First-principles data

compound & symmetry & case & theory & remark & result \\
\hline
alpha-Al₂O₃ & - & Hf_Al-Hᵢ pair, spin magnetic moments of 0 and 1 μB in charge states +2 and +1, respectively, metastable in charge state +1 & DFT-HSE06 & one charge is never the lowest (negative U); the pair isn't bound at some charges; such energies were too low in their lab check & vertical emission energy for recombination of a conduction band electron with the defect in charge state +2 0.32 eV; vertical excitation energy from the defect level to the CBM, initial charge state +1 2.58 eV; vertical PL energy, valence band hole captured by the defect at q = +1 5.53 eV; vertical optical ionization energy, hole to the valence band, initial charge state +2 7.79 eV \\
amorphous In-Ga-Zn oxide (In:Ga:Zn = 1:3:2) & - & O atom (bonded to 1 Ga and 2 Zn; 3.90 Å from the defect) at an O vacancy (charge +2; the missing O was bonded to 2 Ga and 1 Zn; nearest metals Ga at 1.9 Å, Zn at 2.6 Å, Ga at 2.6 Å, Ga at 3.3 Å and Zn at 3.4 Å) & DFT-r2SCAN & such values missed their lab check; a learned potential made the glass & C_Q(¹⁷O) -2.91 MHz; asymmetry ηQ of the quadrupole coupling tensor 0.81 \\
one Si atom adsorbed on the (0001) face of Ru whose fcc hollows are saturated with H & - & - & r²SCAN+rVV10 & not checked against measurements & adatom binding energy relative to the free atom (negative = bound) -4.819 eV \\
clean AlN (101̄0) & - & reaction In(CH3)3(g) → In(CH3)2* + CH3* (dissociative adsorption; In(CH3)2 goes to the N atom and CH3 to the Al atom) at two top atoms that face each other across a trough (bare Al and bare N), slab model with a 1.23 nm² lateral cell & HSE06-D3(BJ)//r²SCAN+rVV10 & not checked against measurements & ΔE_ads before reaction (negative if bound) -2.53 eV; product energy referenced to the separated reactants -2.73 eV \\
Co & P63/mmc & S migration by the interstitial mechanism, ferromagnetic, at the highest saddle for diffusion within the (001) plane, S next to 6 Co, host Co displaced off the lattice sites & RPBE & - & d_min(S-Co) 1.95 angstrom; d(S–V_Co) with the vacancy at the nearest ideal Co site 1.03 angstrom; S hop length 1.69 angstrom \\
amorphous GeSe2 & - & reaction Ge-Se + HCl → Ge-Cl + H-Se of one molecule with one Ge-Se bond, at one 2.38 Å bond picked as typical, with the attacked Ge bonded to 4 Se, and the leaving Se to 2 Ge at an angle of 80° to the bond & r²SCAN on r²SCAN+rVV10 geometries & not checked against measurements; a learned potential made the glass & pre-reactive complex energy relative to the separated reactants (free molecule and empty glass) -0.18 eV \\
cubic AlSc & Pm3̄m & Cd diffusing by the vacancy mechanism, occupying the Al lattice site, associated with a missing Al atom & PBEsol on r²SCAN geometries & not checked against measurements & vacancy–solute binding energy, positive for attraction 0.01 eV \\
clean β-Si₃N₄(101̄0) slab & - & Hf atom (bonded to 4 Cl, and to 2 N of the surface) of intact adsorbed HfCl4, 0.76 nm⁻² coverage & r²SCAN on r²SCAN+rVV10 geometries & partly dissociated, with a bond stretched by over 18%; at best metastable, as a reacted form is lower; less sure, as electrons probably drifted into a level that the hole pulls down & QTAIM charge of Hf in the presence of the core hole, including the hole's charge 2.33 e; core-hole-induced increase in the adsorbate's Bader electron count (overestimates CT) 0.46 \\
Si(100)-(2×1) with coadsorbed NH₂ and H (one pair per dimer, all NH₂ along one edge of the dimer row) & - & band of the antisymmetric N-H stretch of NH2 bonded to Hf and Si (one mode per cell) at the reacting site after the step N-H* + HfCl4 → N-HfCl3* + HCl, computational cell 1.2 nm² in area & r²SCAN+rVV10 & not checked against measurements; the product may have lower forms & IR intensity per cell with the field normal to the surface 0.4 km/mol \\
4H-SiC(000-1), with one H on each top C atom, after replacing 1.0 H per nm² by Br & - & 0.98 nm² cell & r²SCAN+rVV10 & on the hexagonally stacked one of this polytype's two terraces & mean Bader charge of added Br bonded to 1 C -0.22 e; ⟨d(Br–C)⟩ for added Br bonded to 1 C 2.003 angstrom \\
elementary step NH₃* + Cl* ⟶ NH₂* + HCl* on Cl-precovered Rh(211) at 5.6 Cl per nm² & - & slab area 1.07 × 10⁻¹⁴ cm² per cell & r²SCAN+rVV10//rev-vdW-DF2 & the same calculation in rev-vdW-DF2 missed its lab check on clean surfaces' barriers; the layer rearranges into a higher form than its reference, and a lower one may exist; the slab's lower magnetic state isn't used & reaction barrier referenced to the separately adsorbed reactants 1.81 eV; reverse reaction barrier with respect to separately adsorbed products 0.57 eV \\
hexagonal VN & P6̄m2 & solute Pt atoms, chemical potentials bounded by the elemental phases or spontaneous vacancy formation, competing compounds not considered & DFT-r2SCAN & this method missed its lab check; may not be converged with the cell's size; this route is in doubt & activation energy for N-vacancy-mediated diffusion at equilibrium under V-rich conditions, referenced to the most stable site 4.61 eV; equilibrium activation energy Q for diffusion via N vacancies in the N-rich limit, measured from its lowest-energy site 12.74 eV \\